First-principles data

At the HSE level, C on O's site next to W on Hf's site in monoclinic HfO2 (space group P21/c) (charge +1, spin 1/2, on the O site with 4 Hf at a mean 2.20 Å, about C1 symmetry) (remark: this charge is never the stable one) shows a total carbon spin population of 0.69 electrons, a total hafnium spin population of 0.08 electrons, a total oxygen spin population of 0.26 electrons and a total tungsten spin population of -0.02 electrons.
At the DD-PBE0 on HSE06 geometries level, a Si-on-C antisite defect complexed with a C-on-Si antisite defect in 4H-silicon carbide (4H crystal, complex on hexagonal (h) carbon and cubic (k) silicon sites, Q = +1, electron spin 1/2, roughly Cs geometry) shows a total carbon spin population of 0.49 electrons and a total silicon spin population of 0.51 electrons.
According to r2SCAN on HSE06 geometries, Zn on C's site in C (space group Fd-3m) (charge +1, spin 3/2, about Td symmetry) has a total carbon spin population of 2.67 electrons and a total zinc spin population of 0.32 electrons.